Crystal & Space group & System & Theory & Result & expt. \\
\hline
ScZn2S3F & P-6m2 & - & PET-MAD-S 1.6 (machine-learned potential) & modulus of rigidity (Hill average) 13.12 GPa; Hill-averaged Young's modulus 37.85 GPa; second-order elastic constant C$_{11}$ 160.7 GPa; second-order elastic constant C$_{12}$ 121.5 GPa; second-order elastic constant C$_{13}$ 58.30 GPa; second-order elastic constant C$_{33}$ 190.8 GPa & - \\
SnRuPb$_{2}$O$_{6}$ & P4/mmm, #123 & - & DFT (PBE) & average volume per atom 13.4 A^3/atom & - \\
NiPt$_{7}$Ge$_{2}$Si$_{6}$ & Pm, #6 & -0.8% axial strain in the [100] direction & DFT (PBE) & D(E) averaged from about 0.4 eV below to about 0.4 eV above E$_{F}$ 0.258 states/eV per atom & - \\
BiPrTe$_{2}$Cl$_{2}$ & P4mm, #99 & - & PBE+D3(BJ) & net magnetic moment μ 0.33 Bohr magnetons per atom & - \\
Rh & - & - & DFT (PBEsol) & D(E) averaged from about 0.2 eV below to about 0.2 eV above E$_{F}$ 1.258 states/eV per atom; mean carrier speed at the Fermi energy 6.247 10⁵ m/s; modulus of rigidity (Hill average) 176.0 GPa; Hill-averaged Young's modulus 441.0 GPa; second-order elastic constant C$_{11}$ 473.1 GPa; second-order elastic constant C$_{12}$ 209.4 GPa & shear modulus = 150 GPa (fcc), Young's modulus = 379 GPa (fcc), C11 = 413 GPa (single crystal), C12 = 194 GPa (single crystal) \\
Zn$_{3}$Co$_{5}$Fe$_{4}$O$_{16}$ & P$\bar{4}$m2, #115 & - & PBE+U & average volume per atom 10.3 A^3/atom & - \\
RuCo & Pm & +0.75% biaxial strain in the (001) plane & SevenNet-l3i5 (machine-learned potential) & strain-induced change in total energy 1.731 meV per atom; ⟨σ$_{∥}$⟩ (tension positive) 2.912 GPa & - \\
PbGe$_{3}$Se$_{3}$Te & P4/mmm, #123 & - & DFT (PBEsol) & volumetric mass density 6.649 g/cc; mean distance to the closest neighbouring atom 2.899 angstrom; unit cell dimension a 5.798 angstrom; cell parameter along the c axis 5.867 angstrom; average distance from the Pb site to its 6 nearest neighbors 2.910 angstrom & - \\
KYHf2Se6 & Amm2 & - & MACE-MPA-0 (machine-learned potential) & lowest q = 0 optical phonon frequency ν$_{opt}$ (minus sign if imaginary) -51.86 cm^-1 & - \\
Sn$_{2}$InAg & P$\bar{6}$m2, #187 & - & r2SCAN meta-GGA & unit cell dimension a 4.511 angstrom; cell parameter along the c axis 11.82 angstrom; volumetric mass density 7.335 g/cc; mean distance to the closest neighbouring atom 2.887 angstrom; shortest In nearest-neighbour distance 2.909 angstrom & - \\
InGa2P3 & P3m1 & - & DFT (PBEsol) & average volume per atom 21.8 A^3/atom & - \\
GeTi2O6 & C2 & - & MS2 & average volume per atom 16.6 A^3/atom & - \\